Simulation summary

SiO2 on (110) silicon, O atom (bonded to 1 Si at 1.61 Å and 1 As at 1.77 Å with an angle of 150°; bonded to the added As; 1.9 Å into the amorphous SiO2 from the interface) at a Si dangling bond (backed by two O and one Si) with As in place of the Si (charge 0; 1.5 Å into the amorphous SiO2 from the interface) in a stack
functional: HSE06 ΔSCF
remark: atoms' shifts narrowly missed their lab check; one small model of the interface
ΔE_B(O 1s) referenced to the average line position inside the a-SiO2 layer without the defect: -1.28 eV

SiO2/4H-SiC structure with polar interfaces, O atom (bonded to 2 Si at 1.59 to 1.60 Å with an angle of 133°; 3.0 Å from the defect's centre; 1.8 Å into the amorphous SiO2 from the interface at the C face (000-1) of 4H-SiC) at a C dangling bond (backed by three Si) with added F (charge 0; 0.2 Å into the 4H-SiC from the interface at the C face (000-1) of 4H-SiC) in a stack
functional: r2SCAN ΔSCF on HSE06 geometries
remark: atoms' shifts narrowly missed their lab check; one small model of the interface
O 1s binding energy shift with respect to the same atom without the defect: -0.21 eV

magnesium oxide (MgO) (Fm-3m), point defect Pt_Mg, charge -2, atom: O with 4 Mg at 1.90 to 2.13 Å and 1 Pt at 2.03 Å, 2.0 Å from the defect
functional: HSE06 ΔSCF on r2SCAN geometries
remark: such values missed their lab check
O 1s core-level shift (CLS) referenced to the ideal bulk crystal: -1.31 eV

(001)-oriented monoclinic HfO2 on amorphous SiO2, O atom (bonded to 4 Hf at 2.08 to 2.25 Å; 2.6 Å from the defect's centre; 5.1 Å into the monoclinic HfO2 from the interface) at an O vacancy (charge -2; 5.9 Å into the monoclinic HfO2 from the interface) in a stack
functional: r2SCAN ΔSCF on HSE06 geometries
remark: atoms' shifts narrowly missed their lab check; one small model of the interface
O 1s binding energy shift with respect to the same atom without the defect: -0.35 eV

amorphous Ga2O3, O atom (neighbours Ga at 1.90 Å (which has 4 O), Ga at 1.93 Å (4 O), Ga at 1.96 Å (5 O); 2.3 Å from the defect) at an O vacancy holding one H (charge +1; as H on metal; the missing O was bonded to 3 Ga; nearest metals Ga at 1.9 Å, Ga at 1.9 Å, Ga at 2.2 Å, Ga at 3.2 Å and Ga at 3.4 Å)
functional: r2SCAN ΔSCF
remark: not checked against measurements; a learned potential made the glass; without the cell's charged background, about 0.2 eV higher per unit of positive charge
O 1s core-level binding energy shift relative to the O average in the defect-free film: 0.43 eV

monoclinic hafnium oxide, C_O-La_Hf complex, charge +3, on the O site with 3 Hf at 2.04 to 2.14 Å, atom: O with 2 Hf at 1.96 to 2.11 Å and 1 La at 2.39 Å, 2.4 Å from the defect
functional: r2SCAN ΔSCF
remark: such values missed their lab check
O 1s XPS chemical shift vs. the equivalent site in the defect-free crystal: 0.56 eV
O 1s core-level binding energy shift relative to the average over O sites in the perfect crystal: 0.31 eV
O 1s initial-state CLS vs. the equivalent site in defect-free bulk: 0.65 eV
final-state relaxation contribution to the O 1s BE shift from the perfect-lattice value at the same site: -0.09 eV

film of HfO2 on SiO2-covered Si(001), O atom (bonded to 1 Si at 1.66 Å and 2 Hf at 2.14 to 2.44 Å; 1.7 Å from the defect's centre; 0.4 Å into the amorphous HfO2 from the SiO2/HfO2 interface nearest the channel's upper face) at an O vacancy (charge 0; 0.1 Å into the amorphous HfO2 from the SiO2/HfO2 interface nearest the channel's upper face) in a stack
functional: HSE06 ΔSCF
remark: atoms' shifts narrowly missed their lab check; one small model of the interface; includes a wider rearrangement of the stack; atoms move off their sites
O 1s binding energy shift with respect to the same atom without the defect: 0.32 eV

amorphous SiO2 with an amorphous Hf0.5Zr0.5O2 overlayer, O atom (bonded to 1 H at 0.96 Å, 1 Si at 1.68 Å and 1 Hf at 2.24 Å; bonded to the added H; 1.6 Å into the amorphous SiO2 from the interface) at interstitial H (charge +1; 2.0 Å into the amorphous SiO2 from the interface) in a stack
functional: HSE06 ΔSCF
remark: atoms' shifts narrowly missed their lab check; one small model of the interface; includes this model's interface dipole; not converged with the cell's size
ΔE_B(O 1s) referenced to the average line position inside the a-Hf0.5Zr0.5O2 layer without the defect: 3.78 eV

amorphous indium-zinc oxide (2:1 In:Zn), O atom (of a hydroxyl; neighbours Zn at 2.05 Å (which has 4 O), In at 2.21 Å (5 O), In at 2.26 Å (4 O); H at 0.975 Å; 0.97 Å from the defect) at interstitial H (charge -1; as a hydroxyl; nearest metals Zn at 2.5 Å, Zn at 2.6 Å, Zn at 2.6 Å, In at 2.7 Å and In at 2.8 Å)
functional: HSE06 ΔSCF on r2SCAN geometries
remark: a learned potential made the glass; it may ionize in a larger cell; metals trap two of the electrons, and in HSE06 such forms are almost never as stable as charge +1; without the cell's charged background, about 0.2 eV higher per unit of positive charge
O 1s core-level binding energy shift relative to the O average in the defect-free film: 1.67 eV

monoclinic-phase HfO2(010) between two Pt(111) electrodes, O atom (bonded to 3 Hf at 2.03 to 2.16 Å; 0.5 Å from the defect's centre; 3.7 Å into the monoclinic HfO2(010) from the electrode's outer plane) at an O vacancy (4.1 Å into the monoclinic HfO2(010) from the electrode's outer plane) in a stack
functional: LAK ΔSCF on r2SCAN geometries
remark: atoms' shifts narrowly missed their lab check; one small model of the interface; atoms move off their sites; the defect has rebonded away from its first site; the shift's zero is unsure by a few tenths of an eV
binding-energy shift of the O 1s photoelectron line from its mean position in defect-free m-HfO2(010) at 3–5.5 Å from the metal: 0.10 eV

cubic gallium arsenide, Ga_As-O_As complex, charge +1, atom: O with 3 Ga at 1.98 to 2.01 Å, part of the defect
functional: PBEsol ΔSCF on r2SCAN geometries
remark: such values missed their lab check; the ground state's spin is unsure; one k-point can split like atoms by about 0.3 eV; less sure, as charge may have moved towards the hole
O 1s core-level shift with respect to O_As in the +1 charge state: -0.09 eV

amorphous In3GaZn2O8 with an amorphous Al2O3 overlayer, O atom (bonded to 3 Al at 1.77 to 1.94 Å; 2.4 Å from the defect's centre; 4.5 Å into the amorphous Al2O3 from the interface) at an O vacancy (charge +2; 3.3 Å into the amorphous Al2O3 from the interface) in a stack
functional: r2SCAN ΔSCF on HSE06 geometries
remark: atoms' shifts narrowly missed their lab check; one small model of the interface; includes a wider rearrangement of the stack
ΔE_B(O 1s) referenced to the average line position inside the a-Al2O3 layer without the defect: 0.95 eV

amorphous SiO2 with an amorphous Al2O3 overlayer, O atom (bonded to 1 Si at 1.60 Å and 1 Al at 1.74 Å with an angle of 134°; 2.5 Å from the defect's centre; 1.2 Å into the amorphous SiO2 from the interface) at an O vacancy with added H (charge +1; 1.1 Å into the amorphous Al2O3 from the interface) in a stack
functional: r2SCAN ΔSCF on HSE06 geometries
remark: atoms' shifts narrowly missed their lab check; one small model of the interface; includes this model's interface dipole
ΔE_B(O 1s) referenced to the average line position inside the a-Al2O3 layer without the defect: -0.06 eV

gaseous 2,2,2-trifluoroethanol (CF3CH2OH), O atom (bonded to H and C), isolated-molecule calculation
functional: all-electron r2SCAN ΔSCF on r2SCAN+rVV10 geometries
O 1s binding energy shift relative to O bonded to 2 H in gas-phase H2O: -0.02 eV

amorphous InGaZn4O7 with an amorphous Al2O3 overlayer, O atom (bonded to 1 Al at 1.72 Å and 2 Zn at 1.89 to 1.90 Å; bonded to the added Zn; 0.3 Å into the amorphous InGaZn4O7 from the interface) at Zn on Al's site (charge -1; 0.2 Å into the amorphous InGaZn4O7 from the interface) in a stack
functional: PBEsol ΔSCF on HSE06 geometries
remark: atoms' shifts narrowly missed their lab check; one small model of the interface
O 1s binding energy shift with respect to the same atom without the defect: -0.87 eV
O 1s binding-energy shift excluding final-state screening, vs. the same atom with no defect: -0.61 eV
final-state contribution to the O 1s core-level shift relative to the same atom without the defect: -0.26 eV

amorphous HfO2 on amorphous In2O3, O atom (bonded to 3 In at 2.08 to 2.19 Å; 3.0 Å from the defect's centre; 3.1 Å into the amorphous In2O3 from the interface) at an In vacancy with added 3 H (charge +2; 3.5 Å into the amorphous In2O3 from the interface) in a stack
functional: HSE06 ΔSCF
remark: atoms' shifts narrowly missed their lab check; one small model of the interface; includes a wider rearrangement of the stack
ΔE_B(O 1s) referenced to the average line position inside the a-In2O3 layer without the defect: -0.56 eV

amorphous gallium-zinc oxide (2:1 Ga:Zn), O atom (neighbours Ga at 1.86 Å (which has 4 O), Ga at 1.87 Å (4 O), Zn at 1.98 Å (4 O); 2.4 Å from the defect) at an O vacancy (charge +2; the missing O was bonded to 2 Ga and 1 Zn; nearest metals Zn at 1.7 Å, Ga at 2.2 Å, Ga at 2.6 Å, Ga at 3.1 Å and Zn at 3.1 Å)
functional: HSE06 ΔSCF on r2SCAN geometries
remark: not checked against measurements; a learned potential made the glass; includes a lasting rearrangement of the glass; without the cell's charged background, about 0.2 eV higher per unit of positive charge
O 1s core-level binding energy shift relative to the O average in the defect-free film: 0.62 eV

amorphous gallium-zinc oxide (1:1 Ga:Zn), O atom (neighbours Ga at 1.89 Å (which has 5 O), Ga at 1.91 Å (5 O), Zn at 2.09 Å (4 O), Zn at 2.32 Å (5 O); 3.71 Å from the defect) at an O vacancy (charge +2; the missing O was bonded to 1 Ga and 3 Zn; nearest metals Ga at 2.1 Å, Zn at 2.7 Å, Zn at 2.8 Å, Zn at 2.9 Å and Ga at 3.2 Å)
functional: LAK ΔSCF on r2SCAN geometries
remark: not checked against measurements; a learned potential made the glass; includes a lasting rearrangement of the glass; without the cell's charged background, about 0.2 eV higher per unit of positive charge
O 1s core-level binding energy shift relative to the O average in the defect-free film: 0.00 eV

hydroxylated hexagonal La2O3(0001), with 10.0 OH per nm², O atom (in C2H6AlO; bonded to H and Al, and to La of the surface; accepting 2 H bonds from O) of the adsorbed product of the step O-AlEt2* + H2O → O-AlEt(OH)* + C2H6 (earlier: AlEt3 monomer binds at O-H and loses Et as C2H6), coverage 0.83 per nm²
functional: r2SCAN ΔSCF on r2SCAN+rVV10 geometries
remark: not checked against measurements; one of several forms of this termination; the surface is metastable, as it has a lower form; the product may have lower forms; a little less sure, as it converged slowly
O 1s binding energy shift relative to O bonded to 2 H in gas-phase H2O: -3.97 eV
screening contribution to the O 1s binding energy shift with respect to O bound to 2 H atoms in gaseous H2O: -2.68 eV

In-Ga-Zn oxide (amorphous, 4:1:1 metal atomic ratio), O atom (neighbours In at 2.17 Å (which has 6 O), In at 2.19 Å (6 O), In at 2.35 Å (6 O), In at 2.40 Å (5 O); 3.86 Å from the defect) at an O vacancy (charge 0; the missing O was bonded to 4 In; nearest metals In at 1.8 Å, In at 2.0 Å, In at 2.4 Å, In at 2.7 Å and In at 3.6 Å)
functional: LAK ΔSCF on r2SCAN geometries
remark: not checked against measurements; a learned potential made the glass; it may ionize in a larger cell
O 1s core-level binding energy shift relative to the O average in the defect-free film: -0.40 eV

a-HfO2/ML-WS2, O atom (bonded to 3 Hf at 2.02 to 2.07 Å; 5.0 Å from the defect's centre; 4.8 Å into the amorphous HfO2 from the other interface) at an O vacancy (charge 0; 4.2 Å into the amorphous HfO2 from the interface) in a stack
functional: r2SCAN ΔSCF on HSE06+D3(BJ) geometries
remark: atoms' shifts narrowly missed their lab check; one small model of the interface
ΔE_B(O 1s) referenced to the average line position inside the a-HfO2 layer without the defect: 0.29 eV

TiN(001)/a-SiO2/TiN(001) MIM structure with 1.7 added oxygen atoms per nm², O atom (bonded to 1 Si at 1.59 Å and 1 Ti at 1.88 Å with an angle of 148°; 3.2 Å from the defect's centre; 2.1 Å into the amorphous SiO2 from the electrode's outer plane) at O on N's site (in the electrode's outer plane) in a stack
functional: LAK ΔSCF on r2SCAN geometries
remark: atoms' shifts narrowly missed their lab check; one small model of the interface
O 1s binding energy shift with respect to the same atom without the defect: 0.06 eV

a-Al2O3/ML-WSe2, O atom (bonded to 2 Al at 1.71 to 1.75 Å with an angle of 132°; 0.0 Å from the defect's centre; 1.3 Å into the amorphous Al2O3 from the interface) at an O dangling bond (backed by two Al) (charge -1; 1.3 Å into the amorphous Al2O3 from the interface) in a stack
functional: HSE06 ΔSCF on HSE06+D3(BJ) geometries
remark: atoms' shifts narrowly missed their lab check; one small model of the interface
O 1s binding energy shift with respect to the same atom without the defect: -3.73 eV

a-HfO2/ML-MoS2, O atom (bonded to 2 Hf at 1.96 to 1.98 Å with an angle of 136°; 3.1 Å from the defect's centre; 2.1 Å into the amorphous HfO2 from the interface) at an O dangling bond (backed by three Hf) (charge -1; 2.0 Å into the amorphous HfO2 from the interface) in a stack
functional: HSE06 ΔSCF on HSE06+D3(BJ) geometries
remark: atoms' shifts narrowly missed their lab check; one small model of the interface
ΔE_B(O 1s) referenced to the average line position inside the a-HfO2 layer without the defect: -1.14 eV